Q: What does Boltzmann equation in PET-MAD, on a structure that the potential relaxed and DFT didn't give for MgW6O12 (R3) (temperature: 300)?
A: The share of the lattice thermal conductivity that is tunnelling between modes at 300 K by the Boltzmann equation in a learned potential is 1.61 %, the share of the heat-carrying phonons' scattering that is by four-phonon collisions at 300 K by the Boltzmann equation in a learned potential is 3.5 %, the free path beyond which half of the heat is carried at 300 K by the Boltzmann equation in a learned potential is 149.3 nm, the lattice thermal conductivity along a at 300 K by the Boltzmann equation in a learned potential is 7.17 W/(m K), the lattice thermal conductivity along b at 300 K by the Boltzmann equation in a learned potential is 7.17 W/(m K) and the lattice thermal conductivity along c at 300 K by the Boltzmann equation in a learned potential is 13.90 W/(m K).

Q: What does Boltzmann equation in PET-MAD, on a structure that the potential relaxed and DFT didn't give for CaHf5TiTaCo7Sb7As (R3m) (temperature: 300)?
A: The share of the lattice thermal conductivity that is tunnelling between modes at 300 K by the Boltzmann equation in a learned potential is 4.56 %, the share of the heat-carrying phonons' scattering that is by four-phonon collisions at 300 K by the Boltzmann equation in a learned potential is 3.8 %, the free path beyond which half of the heat is carried at 300 K by the Boltzmann equation in a learned potential is 41.5 nm, the lattice thermal conductivity along a at 300 K by the Boltzmann equation in a learned potential is 7.78 W/(m K), the lattice thermal conductivity along b at 300 K by the Boltzmann equation in a learned potential is 7.78 W/(m K) and the lattice thermal conductivity along c at 300 K by the Boltzmann equation in a learned potential is 2.12 W/(m K).

Q: What does Boltzmann equation in PET-MAD, on a structure that the potential relaxed and DFT didn't give for Hf3Co2CuSn2Sb (Imm2) (temperature: 300)?
A: The share of the lattice thermal conductivity that is tunnelling between modes at 300 K by the Boltzmann equation in a learned potential is 1.75 %, the share of the heat-carrying phonons' scattering that is by four-phonon collisions at 300 K by the Boltzmann equation in a learned potential is 3.4 %, the free path beyond which half of the heat is carried at 300 K by the Boltzmann equation in a learned potential is 68.7 nm, the lattice thermal conductivity along a at 300 K by the Boltzmann equation in a learned potential is 10.24 W/(m K), the lattice thermal conductivity along b at 300 K by the Boltzmann equation in a learned potential is 8.80 W/(m K) and the lattice thermal conductivity along c at 300 K by the Boltzmann equation in a learned potential is 10.56 W/(m K).

Q: What does Boltzmann equation in PET-MAD, on a structure that the potential relaxed and DFT didn't give for BeInAsTe (Pmm2) (temperature: 300)?
A: The share of the lattice thermal conductivity that is tunnelling between modes at 300 K by the Boltzmann equation in a learned potential is 0.44 %, the share of the heat-carrying phonons' scattering that is by four-phonon collisions at 300 K by the Boltzmann equation in a learned potential is 9.2 %, the free path beyond which half of the heat is carried at 300 K by the Boltzmann equation in a learned potential is 177.7 nm, the lattice thermal conductivity along a at 300 K by the Boltzmann equation in a learned potential is 17.05 W/(m K), the lattice thermal conductivity along b at 300 K by the Boltzmann equation in a learned potential is 10.97 W/(m K) and the lattice thermal conductivity along c at 300 K by the Boltzmann equation in a learned potential is 11.80 W/(m K).